compound  space group  theory  result
potassium magnesium bromide (K3MgBr5)  I4/mcm  r²SCAN + SOC  valence-band spin splitting Δv 0.00 meV; linear-in-k valence-band spin-splitting parameter 0.00 eV Å; conduction-electron spin splitting 0.00 meV; conduction-band spin-splitting coefficient α 0.00 eV Å
ZnSi64  P-43m  r²SCAN + SOC  valence-band spin splitting Δv 0.00 meV; conduction-electron spin splitting 0.00 meV
ScLiGeSe3  P21/m  r²SCAN + SOC  valence-band spin splitting Δv 0.00 meV; linear-in-k valence-band spin-splitting parameter 0.00 eV Å; conduction-electron spin splitting 0.00 meV; conduction-band spin-splitting coefficient α 0.00 eV Å
VRb5O4F2  Amm2  r²SCAN + SOC  valence-band spin splitting Δv 1 meV; conduction-electron spin splitting 0.00 meV